First-principles data

| Crystal | Space group | Theory | Result |
|---|---|---|---|
| C$_2$H$_8$Cl$_2$MnN$_4$O$_2$ | Iba2, orthorhombic | r²SCAN+rVV10 | electron effective mass along a 12 m_e |
| Ti3O5(OH)2 | C2/m | r²SCAN+rVV10 | b-axis electron effective mass 1.1 m_e |
| LaCuSnSe2S | Cmcm | r2SCAN meta-GGA | electron effective mass along a 0.39 m_e; effective electron mass in the c direction 2.7 m_e; b-axis electron effective mass 2.8 m_e |
| RbPt2Te3 | R-3m | r²SCAN+rVV10 | electron effective mass in the ab plane 0.25 m_e; effective electron mass in the c direction 0.40 m_e |
| NaAgPuI6 | P312 | r²SCAN+rVV10 | effective electron mass in the c direction 3.4 m_e |
| Rb$_3$Hg$_2$MnCl$_9$ | P$\bar{3}$m1, trigonal | r²SCAN+U+rVV10 | electron effective mass in the ab plane 0.23 m_e; effective electron mass in the c direction 0.28 m_e |
| KNaZnS$_2$ | C2/c, monoclinic | r²SCAN+rVV10 | electron effective mass along [10$\bar{1}$] 0.28 m_e; b-axis electron effective mass 0.30 m_e; electron effective mass at 17° from [101] 0.32 m_e |
| Sr2CoMoO6 | #14 | r²SCAN+U | b-axis electron effective mass 2.6 m_e; effective mass of conduction electrons along a direction inclined 8° to the reciprocal lattice vector a* 2.8 m_e; m$_e$* (8° from [001]) 4.1 m_e |